DFT results

Ti$_{3}$AlC$_{2}$ in contact with AlGaN$_{2}$(0001); r²SCAN with HSE06 band edges (remark: this method failed its lab check); electron barrier 1.88 eV; hole barrier 2.30 eV
PtGe(011) on Nb$_{2}$O$_{5}$(100); r²SCAN+rVV10 with HSE06 band edges (remark: this method failed a lab check: a barrier's change between two metals on one substrate); electron barrier 0.26 eV; hole barrier 3.85 eV